[DFT-HSE06] Ge4SeS3 (space group P-1), Sn_Se, an ordered alloy (remark: this charge state isn't settled): Sn–Ge nearest-neighbour bond length for charge +4 = 2.70 Å, displacement of Sn from the lattice site in charge state +4 = 1.82 Å, Sn–Ge nearest-neighbour bond length for charge 0 = 2.68 Å, displacement of Sn from the lattice site in charge state 0 = 0.20 Å, Sn–Ge nearest-neighbour bond length for charge -2 = 2.65 Å, displacement of Sn from the lattice site in charge state -2 = 0.11 Å